First-principles data

At the r²SCAN level, the (11-20) surface of LuBiO2 (space group R-3m) (5.1 Å film) shows a nearest-neighbor distance averaged over all atoms of 2.192 angstrom, a distance between the top and bottom atomic planes of the slab of 3.135 angstrom and a separation of the closest pair of atoms of 2.122 angstrom. According to GGA-PBEsol, the tetragonal Ag4Cu(100) surface (space group #129) (7.1 Å film) has a nearest-neighbor distance averaged over all atoms of 2.648 angstrom, a distance between the top and bottom atomic planes of the slab of 5.762 angstrom and a separation of the closest pair of atoms of 2.485 angstrom. According to r²SCAN, the orthorhombic HfW2TiO8(001) surface (space group #71) (3.4 Å film) has a nearest-neighbor distance averaged over all atoms of 1.939 angstrom, a distance between the top and bottom atomic planes of the slab of 2.497 angstrom and a separation of the closest pair of atoms of 1.923 angstrom. According to GGA-PBEsol, a (110) thin film of Au8Sb (about 13 Å thick, with Ag for the outermost Au) has a nearest-neighbor distance averaged over all atoms of 2.874 angstrom, a vertical distance between the top and bottom atoms of 10.39 angstrom and a substituent–host nearest-neighbor distance in the film of 2.851 angstrom. According to r²SCAN, the orthorhombic Sc2BiSbO8(010) surface (space group #65) (10.4 Å film) has a nearest-neighbor distance averaged over all atoms of 2.024 angstrom, a distance between the top and bottom atomic planes of the slab of 9.597 angstrom and a separation of the closest pair of atoms of 1.944 angstrom. At the r²SCAN level, the tetragonal Nb4NiAs(101) surface (space group #124) (3.9 Å film) shows a nearest-neighbor distance averaged over all atoms of 2.507 angstrom, a distance between the top and bottom atomic planes of the slab of 2.964 angstrom and a separation of the closest pair of atoms of 2.374 angstrom. According to GGA-PBEsol, a (10-10) film of Sr2Pt3Zn6 (about 13 Å thick (on the ordered crystal's own axes), with Pd for the outermost Pt) has a nearest-neighbor distance averaged over all atoms of 2.619 angstrom, a vertical distance between the top and bottom atoms of 11.47 angstrom and a substituent–host nearest-neighbor distance in the film of 2.459 angstrom. According to r²SCAN, the tetragonal HfZr2Ga2(100) surface (space group #127) (10.8 Å film) has a nearest-neighbor distance averaged over all atoms of 2.711 angstrom, a distance between the top and bottom atomic planes of the slab of 9.548 angstrom and a separation of the closest pair of atoms of 2.558 angstrom.